## [Au(C2H4NO2)2]⁺ cation in water, square planar, singlet, ligand bound by 2 amine N and 2 carboxyl O; ligand, in any protonation state: glycinate
ωB97M-V/SMD//B3LYP-D4 with no outer waters results
Wiberg bond order from Au to the ligand's carboxyl O: 0.41
Wiberg bond order from Au to the ligand's amine N: 0.42